DFT results

* K3NaMn2Cl9 (space group P-3m1): r²SCAN+U+rVV10 intraband plasma frequency 0.84 eV, square root of the mean-square Fermi velocity 2.32 ×10⁵ m/s, λ × ρ_0 166 ×10⁻¹⁶ Ω m², lowest Drude plasma frequency 0.50 eV, largest principal plasma frequency 0.97 eV, resistivity scaling figure of merit ρλ for the best axis 129 ×10⁻¹⁶ Ω m²
* BaMg2Pd3 (space group P6/mmm): r²SCAN intraband plasma frequency 4.57 eV, square root of the mean-square Fermi velocity 7.25 ×10⁵ m/s, λ × ρ_0 17.9 ×10⁻¹⁶ Ω m², lowest Drude plasma frequency 3.55 eV, largest principal plasma frequency 6.11 eV, resistivity scaling figure of merit ρλ for the best axis 10.9 ×10⁻¹⁶ Ω m²